Calculated properties

| Compound | Space group | Case | Method | Remark | Result |
|---|---|---|---|---|---|
| Fr2NbBr6 | No. 225 | (1 1 0) face, film thickness 7.6 Å | DFT-r2SCAN | - | workfunction 4.23 eV |
| Hf2Co2Au | P4/mbm | (101) surface, 10.2 Å film | DFT-HSE06 | doubtful: it includes the strain energy of another functional's geometry | surface energy γ 2.13 J m⁻² |
| RhCoZnAl | No. 216 | (1 1 0) face, film thickness 8.2 Å | DFT-HSE06 | - | N(E) within ~0.2 eV of E_F 0.317 states/eV per atom; largest atomic spin magnetic moment 1.887 μB |
| SrZnGa | P63/mmc | (11-20) surface, 6.8 Å film | DFT-r2SCAN | - | workfunction 3.25 eV |
| Ag3Al7 | - | thin film exposing the (110) face, slab thickness ca. 12 Å, Miller indices {551} in the underlying cubic lattice, Sn substitution at the outermost Al positions | optB88-vdW | - | calculated band gap 0.00 eV |
| Y3Rh9Sn3Si2 | No. 189 | neutral Si vacancy, 34-atom simulation cell | DFT-HSE06 | - | N(E) within ~0.4 eV of E_F 0.291 states/eV per atom |
| Al2AsBi | I-42d | (110) surface, 6.4 Å film | DFT-r2SCAN | - | surface energy γ 0.66 J m⁻² |
| Ag3Cu2Al3 | No. 156 | - | EAM (force field) | - | atomic volume 15.8 Å³/atom |
| Ti2Ru3Ni2Al3 | No. 12 | (1 0 0) face, film thickness 11.9 Å | DFT-r2SCAN | - | mean nearest-neighbor separation 2.457 angstrom; z_max − z_min of the slab's atomic positions 10.66 angstrom; shortest interatomic distance 2.309 angstrom |
| CdZnSeTe | No. 9 | (0 1 0) face, film thickness 17.2 Å | DFT-PBEsol | - | ionization potential 5.39 eV |
| Y3IrAu2In3 | No. 189 | (10-10) face, film thickness 19.8 Å | DFT-PBEsol | - | N(E) within ~0.2 eV of E_F 0.753 states/eV per atom |
| BaMnPtO6 | No. 149 | (11-20) face, film thickness 5.1 Å | r²SCAN+rVV10 | - | ionization potential 6.43 eV |
| 1T-hafnium(IV) telluride | - | Pb substituting for Hf, 1 of 9 replaced | r²SCAN+D3(BJ) | - | a-axis length 4.023 angstrom; cell length c 6.686 angstrom; average of the 6 shortest interatomic distances from the doping site 3.084 angstrom; relative change in volume per atom 1.339 % |
| K2HfTaO6 | Fm-3m | Sr substituting for K, 1 in 8 | SG4 | - | N(E) within ~0.4 eV of E_F 0.411 states/eV per atom |
| zinc-blende magnesium telluride | - | Sn substituting for Te, 1 of 27 replaced | DFT-r2SCAN | - | M_tot per cell 2 μB; largest atomic spin magnetic moment 0.611 μB |
| RbCrSnSe4 | Pm | - | r²SCAN+rVV10 | - | largest atomic spin magnetic moment 3.030 μB |
| LaScPd6 | No. 123 | neutral antisite Sc on the La sublattice, 32-atom simulation cell | DFT-PBEsol | - | N(E) within ~0.4 eV of E_F 0.580 states/eV per atom |
| AgHg2AlS4 | I-42m | (100) surface, 14.4 Å film | PET-OMat-S (machine-learned potential) | - | surface energy γ 0.27 J m⁻² |
| Ca2AlF8 | No. 12 | (1 0 0) face, film thickness 13.1 Å | r²SCAN+D3(BJ)-ATM | - | calculated band gap 0.00 eV |
| InAl2BAs4 | R3m | - | PET-OMAD-S (machine-learned potential) | - | lowest zone-center optical phonon frequency (negative if imaginary) 41.55 cm^-1 |
| Pd2CuSn | No. 123 | Ga substituting for Sn, 1 of 8 replaced | DFT-r2SCAN | - | N(E) within ~0.4 eV of E_F 0.427 states/eV per atom |
| ZrAg2In | No. 99 | (1 1 0) face, film thickness 9.0 Å | r²SCAN+D3(BJ)-ATM | - | surface energy γ 1.36 J m⁻² |
| Nb2Ru | No. 164 | - | DFT-r2SCAN | - | a-axis length 4.527 angstrom; cell length c 5.531 angstrom; theoretical density 9.706 g/cc; mean nearest-neighbor separation 2.748 angstrom; shortest interatomic distance 2.740 angstrom |
| SrCa3Ag4 | No. 123 | - | DFT-PBEsol | - | formation energy -0.26 eV atom⁻¹ |